First-principles data

compound, space group, method, remark, B/G, speed of sound (longitudinal) [km s⁻¹], transverse elastic wave velocity vt [km s⁻¹], mean sound velocity vm [km s⁻¹], TD [K], "κph,min [W/(m K)]"
Ca4PtAu3, Pmm2, r²SCAN, "metallic, and in good metals electrons carry most of the heat", 2.39, 3.33, 1.73, 1.93, 198, 0.45